DFT results

r²SCAN gives Au8Zn3Al2 (Cmmm) an Au 5d PDOS at E_F (states/eV/Au atom) of 0.084, a Zn 3d PDOS at E_F (states/eV/Zn atom) of 0.007 and an Al 3p PDOS at E_F (states/eV/Al atom) of 0.49. r²SCAN+U gives MnGa2F6 (C2/c) a ⟨q_Bader⟩(Mn) of 1.69 e, a ⟨q_Bader⟩(Ga) of 1.49 e and a ⟨q_Bader⟩(F) of -0.78 e. r²SCAN predicts that CaCdAsH (R-3m) has a ⟨V_Bader⟩(Ca) of 14.4 Å3, a ⟨V_Bader⟩(Cd) of 22.1 Å3, a ⟨V_Bader⟩(As) of 32.9 Å3 and a ⟨V_Bader⟩(H) of 10.9 Å3. r²SCAN predicts that Fe-57 Moessbauer spectrometry of Ti6Fe5Ru (Immm) has an average isomer shift relative to α-Fe of -0.24 mm/s. r²SCAN+rVV10 predicts that C12H13NO (P21) has a d_NN(H–N) of 1.01 angstrom, a d_NN(C–H) of 1.08 angstrom, a d_NN(C–O) of 1.24 angstrom, a shortest C–C bond length of 1.36 angstrom and a d_NN(C–N) of 1.37 angstrom. r²SCAN predicts that Sr2YZrO6 (P21/c) (remark: metallic, and in good metals electrons carry most of the heat) has a bulk-to-shear modulus ratio of 2.17, a longitudinal speed of sound of 6.37 km s⁻¹, a transverse speed of sound of 3.40 km s⁻¹, a Debye sound velocity v_D of 3.80 km s⁻¹, a θ_Debye of 461 K and a minimum phonon thermal conductivity of 1.2 W m⁻¹ K⁻¹. r²SCAN predicts that Y2W2Si2C (C2/m) has a mean atomic volume of 18 A^3/atom. r²SCAN+rVV10 predicts that Gd-155 Moessbauer spectrometry of K3GdAt6 (C2) has a Gd Mössbauer isomer shift with respect to a source in SmPd3 of 0.54 mm/s, an e²qQ for Gd of 0.87 mm/s, a V_zz(Gd) of 1.98 ×10²¹ V/m² and an EFG asymmetry parameter η at the Gd site of 0.81. r²SCAN predicts that Zr2Sn (P63/mmc) has a modulus of elasticity in shear of 59.2 GPa, an elastic modulus of 151 GPa, a ν of 0.28, a calculated density of 7.54 g/cm^3, an inverse volume compressibility of 113 GPa and a Ranganathan–Ostoja-Starzewski anisotropy index of 0.24. In experiments on FeP4 (monoclinic, P21/c), the density is 4.133 g/cm³. r²SCAN predicts that iron tetraphosphide (FeP4) (C2/c) has an E_hull of 0.0 meV per atom, a cohesive energy (E_coh) of 3.99 eV/atom and a calculated density of 4.12 g/cm^3. r²SCAN gives Pd9CuIn2 (P4/mmm) a V_zz(Cu) of 0.13 ×10²¹ V/m², an EFG asymmetry parameter η at the Cu site of 0.00, an unsigned quadrupole coupling constant (QCC) of Cu of 0.690 MHz, a highest nuclear quadrupole resonance frequency of copper of 0.345 MHz, a V_zz(In) of -0.48 ×10²¹ V/m² and an EFG asymmetry parameter η at the In site of 0.00. r²SCAN predicts that SrRuZn3 (C2/m) has a ⟨V_Bader⟩(Sr) of 19.4 Å3, a ⟨V_Bader⟩(Ru) of 22.5 Å3 and a ⟨V_Bader⟩(Zn) of 18.5 Å3. HSE predicts that CoRhSb2 (Pnnm) has a computed band gap of 0.0 eV. r²SCAN predicts that Sm3Rh2 (R-3) has a d_NN(Sm–Rh) of 2.85 angstrom. r²SCAN+rVV10 predicts that Na6MgBr6Cl2 (Fm-3m) has an EFG asymmetry parameter η at the Br site of 0.00, an unsigned quadrupole coupling constant (QCC) of Br of 40.6 MHz, a highest nuclear quadrupole resonance frequency of bromine of 20.3 MHz and a V_zz(Cl) of 0.00 ×10²¹ V/m². r²SCAN gives Sc5GaSb2 (I4/mcm) a Sb 5s electron count per atom (filled states) of 1.5, a Sb 5s-band center vs. E_F (occupied states) of -10.19 eV, a Sb 5p electron count per atom (filled states) of 4.0 and a Sb 5p-band center vs. E_F (occupied states) of -3.44 eV. r²SCAN predicts that V8Ga2P (C2/m) has a ⟨q_Bader⟩(V) of 0.40 e, a ⟨q_Bader⟩(Ga) of -0.86 e and a ⟨q_Bader⟩(P) of -1.48 e. r²SCAN gives VFeNi2 (P4/mmm) a mean atomic volume of 11 A^3/atom. r²SCAN predicts that HfTa3Ga2 (Fmm2) has a Hf 5d electron count per atom (filled states) of 3.1, a Hf 5d-band center vs. E_F (occupied states) of -2.09 eV, a Ta 5d electron count per atom (filled states) of 4.0, a Ta 5d-band center vs. E_F (occupied states) of -1.99 eV, a Ga 4s electron count per atom (filled states) of 1.0 and a Ga 4s-band center vs. E_F (occupied states) of -7.44 eV. r²SCAN+U+rVV10 predicts that RbCuVCl6 (C2) has a magnetic polarization J of 0.048 T. r²SCAN gives Pd4Cu5 (I4/mmm) an electronic DOS at the Fermi energy of 0.48 per eV per atom. r²SCAN+rVV10 gives FrTlBr2 (R-3m) a conduction-band effective mass of 0.44 m0. r²SCAN gives Ag3HfBr2F6 (C2/m) an electronic DOS at the Fermi energy of 0.36 per eV per atom. r²SCAN predicts that LaPd2Au4 (I4/mmm) has a mean atomic volume of 19 A^3/atom. r²SCAN gives Tl2PbMo2O8 (R-3m) a d_NN(Mo–O) of 1.74 angstrom, a d_NN(Pb–O) of 2.61 angstrom and a d_NN(Tl–O) of 2.63 angstrom. r²SCAN+U predicts that Mg2MnF6 (P-31m) has a conduction-band effective mass of 0.56 m0. r²SCAN predicts that Ca2TiGeO6 (P4/mmm) has a bandgap pressure coefficient α_P of 17.3 meV/GPa, a computed slope of E_g versus the natural logarithm of volume of -3.47 eV, a computed direct-gap volume deformation potential a_V of -3.61 eV and an inverse volume compressibility of 201 GPa. HSE gives KTc(PO4)2 (R-3) a computed band gap of 1.1 eV. HSE predicts that Fe3PdSb8 (P2/m) has a computed band gap of 0.0 eV. r²SCAN shifted to the HSE06 gap gives Ba2VN3 (Cmce) a n(0) of 2.54, a high-frequency dielectric constant ε_∞ of 6.43, a 589 nm refractive index of 2.78, a long-wavelength birefringence of 0.084, a birefringence at 589 nm of 0.051 and a photon energy hν at the 1 per micron onset of direct absorption of 2.62 eV. r²SCAN gives Sr2RhGa7 (P-4m2) a calculated density of 6.29 g/cm^3. r²SCAN predicts that GaHfS (P4/nmm) has an electronic DOS at the Fermi energy of 0.36 per eV per atom.